First-principles data

Crystal; Case; Method; Remark; Bader charge of Si (ground state) [e]; Bader charge of Si (with the core hole, counting its charge) [e]
pristine p(2×2)-reconstructed Si(100) with buckled dimers; "surface Si atom (bonded to H and 3 Si; 0.5 Å below the adsorbate-free surface's top heavy atom) beside reacted B2H6 (rearranged), surface coverage 0.85 nm⁻²"; r²SCAN on r²SCAN+rVV10 geometries; other products may be lower; 0.09; -0.78
(101) surface of α-cristobalite SiO2 bearing 2.4 trimethylsiloxy and 2.4 OH groups per square nanometer; "surface Si atom (bonded to O and 2 C, and to O of the adsorbate; 1.4 Å below the adsorbate-free surface's top heavy atom) beside reacted EtCOOH (turned into C4H9O2 (with CH3 from the slab, on Si)), surface coverage 0.61 nm⁻²"; r²SCAN on r²SCAN+rVV10 geometries; "one of several forms of this termination; other products may be lower"; 3.00; 2.59